Simulation summary

r²SCAN gives cleavage through a sheet of Al on Ru sites in the (0001) plane of Ru in P63/mmc (7.9 Al per nm² or 1 per 2 primitive cells of the plane, neutral cell, cut between atomic planes 2.13 Å apart) (remark: r2SCAN probably overstates the clean faces' magnetism) a rigid decohesion energy at an opening of 2.2 Å of 4.380 J m⁻² and a rigid separation energy in the large-separation limit of 4.790 J m⁻². transition-state theory on r2SCAN+rVV10 with PBEsol's prefactor gives a single Mo adatom on two layers of pseudomorphic Cu on Rh(111) (remark: not checked against measurements; the adatom is metastable, as it's lower once it enters or rearranges the surface; the program warned about an electronic state; functionals disagree on its spin; the slab's magnetism may be an artefact; the added element's arrangement is assumed; only a scale, as the barrier is under 3 kT) a per-path rate constant for hopping in the lowest-barrier direction at 25 °C of 4.2e+12 s⁻¹ and a per-path rate constant for hopping in the lowest-barrier direction at 100 °C of 4.6e+12 s⁻¹. PBEsol ΔSCF on r2SCAN+rVV10 geometries gives a C atom (bonded to 3 H and Si; one of 5 alike) of intact adsorbed SiMe3(NHSiMe3) on clean (001)-oriented monoclinic HfO2 surface (coverage 0.95 per nm²) (remark: not checked against measurements; the surface is metastable, as it has a lower form; at best metastable, as a reacted form is lower; a bond of the surface opens) a core-level C 1s binding-energy shift (relative to C bonded to 3 H and Si in gaseous SiMe3(NHSiMe3)) of -0.02 eV. PBEsol on HSE06 geometries gives Ni on the Mg site (Ni_Mg) in rock-salt MgO (charge 0, spin 1, about Oh symmetry, nucleus: Ni with 6 O at 2.11 Å, part of the defect and with the most spin) (remark: transition-metal guests' couplings missed their lab check; much of the isotropic part may be the PAW potential's error; the orbital term is left out, and may be large) an isotropic ⁶¹Ni hyperfine interaction of 58.8 MHz. r2SCAN molecular dynamics gives one impact of a neutral 50 eV Ar atom on clean Ge(100)-p(2×2) with buckled dimers (incident along the normal, on a line that passes 0.78 Å from Ge 3.0 Å below the top and 1.28 Å from Ge 4.4 Å below the top, slab at 0 K, depths below the host's highest atom, negative above it) (remark: one trajectory, not a mean) a potential energy change at 650.1 fs of 21.28 eV and a potential energy change at 692.1 fs of 19.49 eV. LAK on r2SCAN geometries predicts that a Ga atom (bonded to 4 O; 3.88 Å from the defect) at interstitial H (charge -1; as H on metal; nearest metals Zn at 1.7 Å, Zn at 1.7 Å, Ga at 3.1 Å, Ga at 3.2 Å and Ga at 3.4 Å) in amorphous Ga-Zn oxide (Ga:Zn = 1:1) (remark: such values missed their lab check; a learned potential made the glass; usually not the lowest form at this charge) has a ⁷¹Ga NMR quadrupolar coupling parameter C_Q of 21.9 MHz. RPBE//rev-vdW-DF2 gives the reaction CH3N(CH2)CH2* → CH3NCH2* + CH2* on Al/Cu-terminated θ-CuAl2(101) (remark: not checked against measurements) a ΔrE for separately adsorbed species of -0.23 eV. rev-vdW-DF2 gives adsorbed PH3 on clean IrO2(110) (coverage 0.83 per nm², reacted: split into PH2 (on Ir and O) and H (on Ir), 1 P-H bond opened) (remark: the same calculation in r2SCAN+rVV10 missed its lab check; the thin slab distorts; other products may be lower) a reaction energy for chemisorption from the gas, with reaction at the surface (negative = exothermic) of -2.35 eV. r2SCAN with a full core hole predicts that an O atom (neighbours Zn at 1.87 Å (which has 4 O), Ga at 1.95 Å (5 O), Zn at 2.07 Å (4 O), In at 2.28 Å (5 O); 2.17 Å from the defect) at an O vacancy (charge +2; the missing O was bonded to 1 In, 1 Ga and 2 Zn; nearest metals Zn at 1.9 Å, Ga at 2.0 Å, In at 2.0 Å, Zn at 2.7 Å and Zn at 3.7 Å) in amorphous In-Ga-Zn oxide (In:Ga:Zn = 2:1:1) (1 eV broadening, energy scale calibrated to ZnO's measured peak) (remark: such values missed their lab check; a learned potential made the glass; includes a lasting rearrangement of the glass) has an O K-edge onset energy (σ = 0.25 Mb) of 531.84 eV, a normalized first moment of the O K-edge XAS spectrum over 528–548 eV of 538.72 eV, an energy of the 1st of 2 peaks in the oxygen K-edge X-ray absorption spectrum of 534.7 eV and an O K-edge photoabsorption peak location (no. 2 of 2) of 545.1 eV. DD-RSH-CAM predicts that Cl on the As site (Cl_As) in luzonite Ga0.75Al0.25As in P-43m, No. 215 (an ordered alloy) has a maximum stable charge state, q_max of 2 e and a lowest stable net charge of 0.00 e. RPBE//rev-vdW-DF2 gives Hf(HBr)NBr3(ads) → HfNBr3(ads) + HBr(ads) on mixed-terminated (Hf/N) HfN(100) (remark: freeing the products takes more than this barrier; only an estimate, as no saddle converged; a reactant or product has no intact minimum) a transition-state energy relative to the adsorbed reactant of 0.13 eV. PBEsol on r2SCAN geometries predicts that Be diffusion by exchange with a vacancy in zirconium nitride ZrN in Fm-3m, No. 225 (on N's site, paired with a vacancy of N) (remark: not checked against measurements; activation energies built on it missed their lab check) has a migration barrier in all three dimensions of 3.13 eV and an E_saddle,max (solute hops) − E_min (solute–vacancy pair) of 3.13 eV.